When Cr1 O6 Sc3 (space group R$\bar{3}$) is calculated with HSE06, the calculated minimum direct band gap is 5.03 eV. We ran r2SCAN+D4 on O11 Ta2 W2 (space group R$\bar{3}$m) and found that its density ρ is 6.46 g cm⁻³ and its decomposition energy (negative if stable) is 44 meV atom⁻¹.